pyrite-type MgTe2 | r2SCAN and r2SCAN+rVV10 | high-frequency relative permittivity 8.76 | phonon contribution to the static permittivity 3.70 | RI 2.96 | optical birefringence 0.000 | below-gap reflectance 0.245 | electronic polarizability volume 15.0 Å³ per formula unit
BaSeF6 [R-3m] | HSE06 hybrid DFT | high-frequency relative permittivity 2.65 | RI 1.63 | optical birefringence 0.054 | below-gap reflectance 0.057 | electronic polarizability volume 10.1 Å³ per formula unit
LuBiO4 [I41/a] | r2SCAN meta-GGA (remark: has imaginary modes) | high-frequency relative permittivity 6.07 | RI 2.46 | optical birefringence 0.142 | below-gap reflectance 0.179 | electronic polarizability volume 11.4 Å³ per formula unit | highest longitudinal-optic (LO) polar mode frequency 633 cm⁻¹
MnCr2Se4 [Fd-3m] | HSE06 hybrid DFT | high-frequency relative permittivity 8.77 | RI 2.96 | optical birefringence 0.000 | below-gap reflectance 0.245 | electronic polarizability volume 26.1 Å³ per formula unit
AgMgGaF6 [P-31c] | r2SCAN meta-GGA | high-frequency relative permittivity 2.20 | phonon contribution to the static permittivity 3.37 | RI 1.48 | optical birefringence 0.008 | below-gap reflectance 0.038 | electronic polarizability volume 8.21 Å³ per formula unit
HfZrO4 [I41md] | r2SCAN meta-GGA | high-frequency relative permittivity 4.52 | phonon contribution to the static permittivity 25.8 | RI 2.13 | optical birefringence 0.127 | below-gap reflectance 0.130 | electronic polarizability volume 9.83 Å³ per formula unit
stannite Cu2BeSnS4 | HSE06 hybrid DFT | high-frequency relative permittivity 6.82 | RI 2.61 | optical birefringence 0.027 | below-gap reflectance 0.199 | electronic polarizability volume 23.1 Å³ per formula unit
InGa2AlO6 [C2/c] | HSE06 hybrid DFT | high-frequency relative permittivity 3.50 | RI 1.87 | optical birefringence 0.048 | below-gap reflectance 0.092 | electronic polarizability volume 11.9 Å³ per formula unit
KScHBP2O9 [P-1] | r2SCAN meta-GGA | high-frequency relative permittivity 2.64 | phonon contribution to the static permittivity 4.27 | RI 1.63 | optical birefringence 0.032 | below-gap reflectance 0.057 | electronic polarizability volume 15.2 Å³ per formula unit
As2Te2S [P-1] | r2SCAN and r2SCAN+rVV10 | high-frequency relative permittivity 11.4 | phonon contribution to the static permittivity 2.32 | RI 3.37 | optical birefringence 0.560 | below-gap reflectance 0.295 | electronic polarizability volume 27.4 Å³ per formula unit
La4Ga2O9 [P21/c] | HSE06 hybrid DFT | high-frequency relative permittivity 3.51 | RI 1.87 | optical birefringence 0.018 | below-gap reflectance 0.093 | electronic polarizability volume 26.7 Å³ per formula unit
Ag3MoO3F3 [R3] | HSE06 hybrid DFT | high-frequency relative permittivity 3.83 | RI 1.96 | optical birefringence 0.214 | below-gap reflectance 0.105 | electronic polarizability volume 16.1 Å³ per formula unit
La2Mo3O12 [P-421m] | HSE06 hybrid DFT | high-frequency relative permittivity 3.01 | RI 1.73 | optical birefringence 0.044 | below-gap reflectance 0.072 | electronic polarizability volume 30.9 Å³ per formula unit
Ba2FeUO6 [Fm-3m] | HSE06 hybrid DFT | high-frequency relative permittivity 4.63 | RI 2.15 | optical birefringence 0.000 | below-gap reflectance 0.133 | electronic polarizability volume 19.2 Å³ per formula unit
SrMn3(BO3)4 [C2] | HSE06 hybrid DFT | high-frequency relative permittivity 5.42 | RI 2.33 | optical birefringence 0.370 | below-gap reflectance 0.159 | electronic polarizability volume 28.5 Å³ per formula unit
ZnSb2F8 [C2/m] | r2SCAN and r2SCAN+rVV10 | high-frequency relative permittivity 2.83 | phonon contribution to the static permittivity 9.62 | RI 1.68 | optical birefringence 0.097 | below-gap reflectance 0.065 | electronic polarizability volume 14.0 Å³ per formula unit
BaAl2SiS6 [P1] | r2SCAN meta-GGA | high-frequency relative permittivity 4.65 | phonon contribution to the static permittivity 6.98 | RI 2.16 | optical birefringence 0.052 | below-gap reflectance 0.134 | electronic polarizability volume 30.3 Å³ per formula unit
TlTmS2 [R-3m] | r2SCAN and r2SCAN+rVV10 | high-frequency relative permittivity 6.69 | phonon contribution to the static permittivity 15.3 | RI 2.59 | optical birefringence 0.139 | below-gap reflectance 0.196 | electronic polarizability volume 15.6 Å³ per formula unit
BaZr4(AsO4)6 [R-3] | r2SCAN meta-GGA | high-frequency relative permittivity 3.08 | phonon contribution to the static permittivity 9.24 | RI 1.75 | optical birefringence 0.024 | below-gap reflectance 0.075 | electronic polarizability volume 55.6 Å³ per formula unit
BaLa2Cr2O7 [I4/mmm] | r2SCAN+U and HSE06 | high-frequency relative permittivity 4.71 | phonon contribution to the static permittivity 16.1 | RI 2.17 | optical birefringence 0.046 | below-gap reflectance 0.136 | electronic polarizability volume 20.8 Å³ per formula unit
Mg2TaVO6 [R3] | HSE06 hybrid DFT | high-frequency relative permittivity 4.14 | RI 2.04 | optical birefringence 0.016 | below-gap reflectance 0.116 | electronic polarizability volume 12.9 Å³ per formula unit
K3WO(SH)S3 [Pmn21] | HSE06 hybrid DFT | high-frequency relative permittivity 3.30 | RI 1.82 | optical birefringence 0.106 | below-gap reflectance 0.084 | electronic polarizability volume 25.1 Å³ per formula unit
Cu3Ta7O19 [P63/m] | r2SCAN meta-GGA | high-frequency relative permittivity 6.07 | phonon contribution to the static permittivity 50.6 | RI 2.46 | optical birefringence 0.078 | below-gap reflectance 0.179 | electronic polarizability volume 50.9 Å³ per formula unit
CuAlCr4Se8 [F-43m] | r2SCAN and HSE06 | high-frequency relative permittivity 9.30 | phonon contribution to the static permittivity 1.93 | RI 3.05 | optical birefringence 0.000 | below-gap reflectance 0.256 | electronic polarizability volume 50.6 Å³ per formula unit
SrCaZnP2 [Cmc21] | HSE06 hybrid DFT | high-frequency relative permittivity 7.90 | RI 2.81 | optical birefringence 0.058 | below-gap reflectance 0.226 | electronic polarizability volume 19.4 Å³ per formula unit
C6H4CuN6O4 [C2/m] | HSE06 hybrid DFT | high-frequency relative permittivity 2.83 | RI 1.68 | optical birefringence 0.155 | below-gap reflectance 0.065 | electronic polarizability volume 22.2 Å³ per formula unit
CaMo2O4 [Pnma] | HSE06 hybrid DFT | high-frequency relative permittivity 5.52 | RI 2.35 | optical birefringence 0.320 | below-gap reflectance 0.162 | electronic polarizability volume 12.0 Å³ per formula unit
Sr2WO5 [C2/c] | HSE06 hybrid DFT | high-frequency relative permittivity 3.88 | RI 1.97 | optical birefringence 0.054 | below-gap reflectance 0.107 | electronic polarizability volume 13.7 Å³ per formula unit
olivine-type NaGdGeO4 | HSE06 hybrid DFT | high-frequency relative permittivity 3.00 | RI 1.73 | optical birefringence 0.045 | below-gap reflectance 0.072 | electronic polarizability volume 9.52 Å³ per formula unit
pseudobrookite-type CoTi2O5 | r2SCAN+U and HSE06 | high-frequency relative permittivity 4.81 | phonon contribution to the static permittivity 16.6 | RI 2.19 | optical birefringence 0.101 | below-gap reflectance 0.140 | electronic polarizability volume 12.3 Å³ per formula unit
Cu2NiSiO5 [C2/m] | HSE06 hybrid DFT | high-frequency relative permittivity 3.63 | RI 1.90 | optical birefringence 0.082 | below-gap reflectance 0.097 | electronic polarizability volume 11.3 Å³ per formula unit
β-LaSc3(BO3)4 [R32] | r2SCAN meta-GGA | high-frequency relative permittivity 3.50 | RI 1.87 | optical birefringence 0.087 | below-gap reflectance 0.092 | electronic polarizability volume 24.1 Å³ per formula unit | highest longitudinal-optic (LO) polar mode frequency 1415 cm⁻¹; vs experimental value: LaSc3(BO3)4 (phase not stated): refractive index = 1.8272 (single crystal, at 1000 nm, along y)